near-interface O vacancy complexed with 2 H atoms at o-Hf0.5Zr0.5O2(100)/a-Al2O3, distance from interface 1 into the amorphous Al2O3: 0.0 Å; DFT-r2SCAN (remark: one site in one model; a metastable level in HSE06; the glass itself may hold the carrier; the passivant doesn't stay bonded at the defect; its depth differs with its charge; the same calculation in HSE06 missed its lab check); ε(+3/+2) above the valence band of orthorhombic-phase Hf0.5Zr0.5O2: 0.55 eV